Crystal & Space group & Method & Remark & Result & experimental value \\
\hline
ZnCdTe2 & P-4m2 & DFT-PBEsol & - & calculated density 5.803 g/cc; avg. NN distance r$_{NN}$ 2.702 Å; lattice parameter a 4.429 Å; length of lattice vector c 12.64 Å; average nearest-neighbor distance at the 4-coordinate Zn site 2.651 Å & - \\
Sc$_2$CuAlO$_5$ & P3m1 & r2SCAN+rVV10 & - & calculated density 4.215 g/cc; avg. NN distance r$_{NN}$ 1.998 Å; lattice parameter a 3.105 Å; length of lattice vector c 12.29 Å; average nearest-neighbor distance at the 3-coordinate Al site 1.899 Å & - \\
Hg3AsCl3 & Pm & DFT-r2SCAN & - & calculated density 6.219 g/cc; avg. NN distance r$_{NN}$ 2.548 Å; lattice parameter a 6.693 Å; unit-cell parameter b 4.598 Å; length of lattice vector c 6.979 Å; angle between the a and c axes of the conventional cell 103.3 ° & - \\
MgBeZn$_2$S$_4$ & I$\bar{4}$2m & DFT-PBEsol & - & calculated density 3.269 g/cc; avg. NN distance r$_{NN}$ 2.206 Å; lattice parameter a 5.357 Å; length of lattice vector c 10.35 Å; average distance from the S site to the atoms in its nearest-neighbour shell 2.112 Å & - \\
CaRhP & P42/mmc & DFT-r2SCAN & - & calculated density 4.188 g/cc; avg. NN distance r$_{NN}$ 2.392 Å; lattice parameter a 4.335 Å; length of lattice vector c 7.340 Å; average nearest-neighbor distance at the 2-coordinate P site 2.168 Å & - \\
TiPtGe & P4$_2$/mmc & DFT-r2SCAN & - & calculated density 9.715 g/cc; avg. NN distance r$_{NN}$ 2.599 Å & - \\
Zn8SeTe7 & Pmm2 & DFT-r2SCAN & - & calculated density 5.588 g/cc; avg. NN distance r$_{NN}$ 2.597 Å; lattice parameter a 4.286 Å; unit-cell parameter b 8.578 Å; length of lattice vector c 12.09 Å; average nearest-neighbor distance at the 4-coordinate Zn site 2.623 Å & - \\
rutile WO2 & P42/mnm & r2SCAN+D3(BJ) & - & calculated density 10.83 g/cc; avg. NN distance r$_{NN}$ 1.967 Å; lattice parameter a 4.971 Å; length of lattice vector c 2.679 Å; minimum W–neighbor distance d$_{min}$ 1.967 Å & WO2 (MoO2 type, monoclinic, P21/c): density = 10.82 g/cm³ (X-ray) \\
CuSn$_2$Te$_3$ & Immm & DFT-r2SCAN & - & calculated density 6.831 g/cc; avg. NN distance r$_{NN}$ 2.937 Å; lattice parameter a 4.234 Å; unit-cell parameter b 6.169 Å; length of lattice vector c 12.73 Å; average nearest-neighbor distance at the 6-coordinate Cu site 2.904 Å & - \\
Hg3BeS4 & Amm2 & DFT-PBEsol & - & calculated density 6.893 g/cc; avg. NN distance r$_{NN}$ 2.329 Å; lattice parameter a 3.940 Å; unit-cell parameter b 7.954 Å; length of lattice vector c 11.36 Å; average nearest-neighbor distance at the 4-coordinate Be site 2.207 Å & - \\
Li2MgGe & F-43m & DFT-r2SCAN & - & calculated density 2.825 g/cc; avg. NN distance r$_{NN}$ 2.766 Å; lattice parameter a 6.387 Å; average nearest-neighbor distance at the 8-coordinate Ge site 2.766 Å & - \\
YbLa$_2$O$_4$I & P4/mmm & DFT-r2SCAN & - & calculated density 6.707 g/cc; avg. NN distance r$_{NN}$ 2.482 Å; lattice parameter a 4.100 Å; length of lattice vector c 9.453 Å; average nearest-neighbor distance at the 4-coordinate La site 2.272 Å & - \\
TaNbV$_2$S$_6$ & R3 & DFT-PBEsol & - & calculated density 5.744 g/cc; avg. NN distance r$_{NN}$ 2.361 Å; lattice parameter a 5.731 Å; length of lattice vector c 17.32 Å; average nearest-neighbor distance at the 4-coordinate S site 2.406 Å & - \\
LaAgGe2Al & I-4m2 & DFT-r2SCAN & - & calculated density 6.694 g/cc; avg. NN distance r$_{NN}$ 2.764 Å; lattice parameter a 4.208 Å; length of lattice vector c 11.74 Å; average nearest-neighbor distance at the 5-coordinate Ge site 2.651 Å & - \\
Cd$_5$OSe$_4$ & I$\bar{4}$m2 & DFT-r2SCAN & - & calculated density 5.766 g/cc; avg. NN distance r$_{NN}$ 2.535 Å; lattice parameter a 4.258 Å; length of lattice vector c 28.40 Å; average nearest-neighbor distance at the 4-coordinate Se site 2.647 Å & - \\
ordered Sr$_{0.25}$Ca$_{0.75}$O$_3$ & C2 & DFT-r2SCAN & - & calculated density 3.268 g/cc; avg. NN distance r$_{NN}$ 1.694 Å; lattice parameter a 13.05 Å; unit-cell parameter b 5.752 Å; length of lattice vector c 6.122 Å; angle between the a and c axes of the conventional cell 117.9 ° & - \\
Rb$_2$MnBr$_4$ & I4/mmm & DFT-PBEsol & not the ground state & calculated density 3.878 g/cc; avg. NN distance r$_{NN}$ 2.854 Å; lattice parameter a 5.280 Å; length of lattice vector c 16.75 Å; average distance from the Br site to the atoms in its nearest-neighbour shell 2.638 Å & - \\
Sr$_2$Co$_3$O$_5$ & Cmmm & DFT-r2SCAN & - & calculated density 5.438 g/cc; avg. NN distance r$_{NN}$ 2.030 Å; lattice parameter a 3.849 Å; unit-cell parameter b 19.46 Å; length of lattice vector c 3.523 Å; average nearest-neighbor distance at the 4-coordinate Co site 1.923 Å & - \\
Zr$_4$NbC$_5$ & I4/m & DFT-r2SCAN & - & calculated density 6.797 g/cc; avg. NN distance r$_{NN}$ 2.303 Å; lattice parameter a 7.366 Å; length of lattice vector c 4.664 Å; average nearest-neighbor distance at the 6-coordinate Zr site 2.338 Å & - \\
WSb$_2$ & I4/mcm & DFT-r2SCAN & - & calculated density 11.28 g/cc; avg. NN distance r$_{NN}$ 2.882 Å; lattice parameter a 6.610 Å; length of lattice vector c 5.759 Å; minimum W–neighbor distance d$_{min}$ 2.879 Å & - \\
CsKNa$_2$Mg$_4$P$_4$ & I4mm & DFT-HSE06 & - & calculated density 2.377 g/cc; avg. NN distance r$_{NN}$ 2.839 Å; lattice parameter a 6.162 Å; length of lattice vector c 16.16 Å; average nearest-neighbor distance at the 4-coordinate P site 2.612 Å & - \\
Pb$_3$Zn$_5$S$_6$Se$_2$ & P3m1 & DFT-r2SCAN & - & calculated density 5.413 g/cc; avg. NN distance r$_{NN}$ 2.491 Å; lattice parameter a 3.923 Å; length of lattice vector c 29.89 Å; average nearest-neighbor distance at the 4-coordinate Pb site 2.873 Å & - \\
LiVRuSi & F$\bar{4}$3m & DFT-PBEsol & - & calculated density 6.378 g/cc; avg. NN distance r$_{NN}$ 2.510 Å; lattice parameter a 5.797 Å; average nearest-neighbor distance at the 8-coordinate V site 2.510 Å & - \\
Sc$_6$AlGaN$_8$ & C2 & DFT-r2SCAN & - & calculated density 4.573 g/cc; avg. NN distance r$_{NN}$ 2.175 Å; lattice parameter a 10.80 Å; unit-cell parameter b 6.280 Å; length of lattice vector c 5.421 Å; angle between the a and c axes of the conventional cell 109.2 ° & - \\